At the LDA level, Cd2MgMoO6 (I4/m) (on the lattice of Sr2MgMoO6) shows a theoretical electronic band gap of 1.33 eV.